Calculated properties

* Zr2Rh2In (P4/mbm), neutral In interstitial, 30-atom cell: DFT-r2SCAN D(E) averaged from about 0.4 eV below to about 0.4 eV above EF 0.602 states/eV per atom
* In5P2AsSb2 (I-4m2), lead-for-indium substitution (Pb_In) (next to 2 P and 2 Sb), 1 of 25 replaced: SOGGA11 (remark: doubtful: the k-mesh, or the interpolation on it, may be too coarse) energy of substitution 0.95 eV
* Cu3Sn2Bi (P6_3/mmc), indium-for-tin substitution (In_Sn), 1 of 12 replaced: r2SCAN+SOC D(E) averaged from about 0.4 eV below to about 0.4 eV above EF 0.376 states/eV per atom
* dicalcium magnesium disilicate (P-42_1m), copper-for-magnesium substitution (Cu_Mg), 1 of 4 replaced: DFT-HSE06 energy of substitution 4.58 eV
* HfSnPtS6 (P3m1), neutral sulfur vacancy defect (Vac_S) (site 1 of 6), 36-atom supercell, referenced to the pure elements: PET-MAD-S 1.6+D3(BJ) (machine-learned potential) E_form 2.85 eV
* ordered PtSe1.5Te0.5, 2D form: HSEsol electron affinity 4.79 eV
* TiGe (Cmcm), (001) surface, 9.2 Å film: DFT-PBEsol vacuum work function 3.99 eV
* CaCoB (P4/nmm): DFT-PBEsol computed band gap Eg 0.00 eV
* HfZrTi2Se8 (C2/m), 2D form, thickness 1 layer: MS-PBEl valence band maximum below the vacuum level 5.37 eV
* SnGe2 (Imma), (001)-oriented surface, 6.0 Å slab, dangling bonds saturated with H: DFT-HSE06 valence band maximum below the vacuum level 4.77 eV
* Al3BP3As (Pmm2), silicon-for-phosphorus substitution (Si_P) (next to 2 Al and 2 B), 1 of 12 replaced: r2SCAN+D3(BJ)-ATM total spin moment per cell 1 Bohr magnetons, max. atomic spin moment ms 0.141 Bohr magnetons
* FrLuSe2 (R-3m), (11-20) surface, 4.1 Å film: mBEEF computed min. direct gap 3.053 eV
* TiCu3S4 (I-42m), neutral titanium vacancy defect (Vac_Ti), periodic cell with 32 atoms: DFT-PBEsol D(E) averaged from about 0.4 eV below to about 0.4 eV above EF 0.700 states/eV per atom
* Hf3NbAl2C2 (P3m1), (11-20) surface, 6.4 Å film: DFT-HSE06 (remark: doubtful: it includes the strain energy of another functional's geometry) specific surface energy 2.48 J/m²
* Ti2Si3Nb2C7 (Cm), Ta substituting for Nb (site 2 of 2), 1 in 6: PET-OMAD-S (machine-learned potential) energy of substitution -0.19 eV
* WVMo2Se8 (Cm): r2SCAN+D3(BJ) (remark: doubtful: it includes the strain energy of another functional's geometry) heat of formation -0.72 eV per atom